DFT results

- amorphous SiO2 with 4.1 OH/nm², HfCl4 adsorbed on a full inhibitor layer of 1,3-dimethylimidazol-2-ylidene (bound by IMe + H* → C5H9N2*; 0.7 per nm²), 1.45 nm² cell, gas at 10 Pa: transition-state theory on optB88-vdW//r2SCAN+rVV10 (remark: not checked against measurements; one patch of a glass that a learned potential made; the slab has a lower form; with estimated vibrations) base-10 logarithm of the equilibrium fractional coverage of the intact adsorbate at 250 °C, without reactions 0.0
- B2Li2Rh3 (space group Pbam, #55), r2SCAN structure, axes c < a < b: HSE06 Sharvin conductance per unit area through the (111) plane 0.357 ×10¹⁵ S/m²
- clean Ru(0001) surface, reaction Hf(MeCp)2Me(OMe) → C14H19HfO* + H* (by C-H scission; Hf(MeCp)2Me(OMe) = methoxo(methyl)bis(methylcyclopentadienyl)hafnium) at a full inhibitor layer of acetylacetone (enol) (bound by Hacac → C5H7O2* + ½ H2; 2.5 per nm²), less one molecule per cell,, 1.57 nm² cell, gas at 10 Pa: transition-state theory on rev-vdW-DF2//r2SCAN+rVV10 (remark: not checked against measurements; with estimated vibrations) Arrhenius activation energy of the reaction from the adsorbed state at 250 °C 0.86 eV, log10 of the rate constant from the adsorbed state in s⁻¹ at 250 °C 2.2, base-10 logarithm of the reverse rate coefficient in s⁻¹ at 250 °C 7.6, log10 of the reaction probability per impingement at T = 250 °C -8.3
- elemental silicon, substitutional carbon impurity adjacent to an interstitial hydrogen atom, in its lowest form at each charge: DD-r2SCAN algebraically smallest eigenvalue of P_ij, the elastic dipole tensor, in the +1 charge state with E_F at the valence-band edge (positive if the crystal expands) -10.0 eV, median eigenvalue of P_ij for q = +1 and E_F = E_v (positive = lattice expansion) -10.0 eV, largest principal value of the elastic dipole tensor in charge state +1 with the Fermi level at the VBM (positive for lattice expansion) 1.7 eV
- zirconium trialuminide (space group Pm-3m, #221), 0.2 at.% excess Al: RPBE + transition-state theory with r2SCAN vibrations (remark: the same calculation in r2SCAN missed its lab check on diffusion in compounds; a lower path may exist) activation energy for net-transport (not tracer) diffusion of Al at 300 °C 1.61 eV, base-10 logarithm of the net-transport diffusion coefficient of aluminum, as distinct from its tracer value, in cm²/s at 100 °C -23.2, base-10 logarithm of the net-transport diffusion coefficient of aluminum, as distinct from its tracer value, in cm²/s at 300 °C -15.6, base-10 logarithm of the net-transport diffusion coefficient of aluminum, as distinct from its tracer value, in cm²/s at 400 °C -13.5
- interstitial Cl in amorphous In-Ga-Zn oxide (In:Ga:Zn = 1:4:1), at a site where it rests at charge -1 as a chloride ion, with Cl bonded to Ga at 2.37 Å, Ga at 2.40 Å, In at 2.93 Å, Fermi level at the conduction band minimum, against ½Cl2: DD-PBE0 (remark: a learned potential made the glass; not checked against measurements; one site in one model; includes a lasting rearrangement of the glass) ΔE_f (charge -1) -0.69 eV
- low-density non-crystalline InGaZnO4 (mass density 5.24 g/cm³), In atom (bonded to 5 O; to 6 O without the defect; 3.55 Å from the defect) at an O vacancy holding two H (charge 0; as two H on metals; the missing O was bonded to 2 Ga and 1 Zn; nearest metals Ga at 1.7 Å, Ga at 1.9 Å, Zn at 3.4 Å, In at 3.9 Å and Ga at 4.1 Å): HSE06 on r2SCAN geometries (remark: such values missed their lab check, which had only other elements; a learned potential made the glass; the sign means little, as η is near 1) QCC C_Q for In-115 -219 MHz
- O interstitial in an amorphous Ga-Zn mixed oxide (Ga:Zn = 2:1 by moles of metal), at a site where it rests at charge 0 as a peroxide ion, with O bonded to Ga at 1.86 Å, Ga at 1.92 Å, and O bonded to Ga at 2.04 Å, Zn at 2.11 Å: HSE06 (relaxed in HSE06) (remark: a learned potential made the glass; not checked against measurements, and a related check on crystals missed; one site in one model) E(0/2-) - E_VBM 0.98 eV
- Σ33 (441)[1-10] symmetric tilt grain boundary in CsCl-type NiAl: LAK + Landauer transport (remark: the same calculation in r2SCAN missed its lab check on pure metals' clean boundaries) specific resistance 0.556 fΩ m², average probability of electron reflection 36.7 %, ballistic Landauer conductance per unit area 0.6592 ×10¹⁵ S/m²
- wurtzite AlN with Ca on 8.33% of the cation sites and Hf on 8.33% of the cation sites, (0001) film at 0% biaxial strain, one quasi-random Al40Ca4Hf4N48 cell: r2SCAN+rVV10 effective coordination number of aluminum 3.9, mean bond length of aluminum atoms 1.901 Å, effective coordination number of calcium 4.0, mean bond length of calcium atoms 2.249 Å, effective coordination number of hafnium 4.1, mean bond length of hafnium atoms 2.051 Å
- dissociation of adsorbed HCOOH into adsorbed HCOO and H on C-precovered Rh(111) (4.0 C atoms per nm²), 1.01 nm² cell: harmonic transition-state theory on optB88-vdW//rev-vdW-DF2 (remark: the same calculation in rev-vdW-DF2 missed its lab check on clean surfaces' barriers) base-10 logarithm of the forward reaction rate constant in s⁻¹ at 200 °C 7.3, base-10 logarithm of the forward reaction rate constant in s⁻¹ at 300 °C 8.2, base-10 logarithm of the forward reaction rate constant in s⁻¹ at 400 °C 8.9, log10 of the reverse rate constant in s⁻¹ at 300 °C, per site at unit coverages 6.3
- β-Si3N4(0001) surface with 6.0 F atoms and 6.0 NH groups per nm², etch step (*N)2SiF2 + HF(g) → (*N)SiF3 + *NH (HF breaking the Si-N back bond; once the site has reacted with 1 HF; the site also has a dative bond to *NH2), 1.50 nm² cell: r2SCAN+rVV10 (remark: other bonds change too) Δμ_z per cell (surface with adsorbed products − initial surface, z pointing out of the surface) 0.09 e Å